Calculated properties

When Y2Co12P7 (space group P-6) is calculated with PBEsol+DMFT, the maximum long-time d-shell magnetic moment in the paramagnetic phase is 0.445 μB and the largest instantaneous d-electron local moment is 1.472 μB.
When AgAu5Zn3Ga6 (space group C2/m) (far pair) is calculated with r2SCAN+SOC (remark: doubtful: it includes the strain energy of another functional's geometry), the defect–defect interaction energy (negative if attractive) is -0.007 eV.